First-principles data

At the DFT (PBEsol) level, NaHg [Cmcm] (at 3 GPa) shows a longest distance from Na to its first shell of neighbours of 4.323 Å and a change in volume of -11.45 %.